MACE-MPA-0 (machine-learned potential) gives a neutral O vacancy (next to 3 Al and 1 Zn) in ordered Mg0.5Zn0.5Al2O4 (F-43m) (28-atom cell, from the pure elements) a defect formation energy of 6.56 eV. rVV10 gives a neutral Sb vacancy (site 2 of 2) in hexagonal GeSb4Te7 (36-atom cell, from the pure elements) a defect formation energy of 1.65 eV. r²SCAN+D3(BJ) predicts that Al3Ga3As4Sb2 (Cm) (remark: doubtful: it includes the strain energy of another functional's geometry) has an energy of mixing from Al3As2Sb and Ga3As2Sb in the Imm2 structure of 3.821 meV/atom. PBE0@PBE predicts that the (100) surface of Li3PS4 (I-42m) (11.1 Å film) has a computed band gap of 4.18 eV. PET-OMat-S (machine-learned potential) predicts that Zr3InCN3 (P4/mmm) has an energy of mixing from In4CN3 and Zr4CN3 in the Pm-3m structure of 68.77 meV/atom. PBEsol gives N-site O (next to 4 Hf and 2 Zr) in ordered Hf0.75Zr0.25N (Pm-3m) (1 in 16) (remark: doubtful) a substitution energy of -1.11 eV. PBEsol gives Pd3PtGe4 (Pm) a density of 10.50 g/cm³, a mean distance to the nearest neighbour of 2.484 Å, a lattice constant a of 5.719 Å, a lattice constant b of 3.613 Å, a lattice constant c of 6.164 Å and a β of the conventional cell of 90.02 °. CHGNet 0.3.0+D3(BJ) (machine-learned potential) gives the (010) surface of HfZrO4 (Pmmn) (5.4 Å film) a surface energy of 1.71 J/m².